DFT results

## lanthanum sulfide bromide(0001) slab (R-3m)
r²SCAN+rVV10 results
VBM depth below vacuum: 6.8 eV

## InAlS3 (Cc)
DFT (r2SCAN) results
mass density: 3.34 g/cm3
energy relative to competing phases: -8 meV atom⁻¹
cohesive energy: 3.98 eV/atom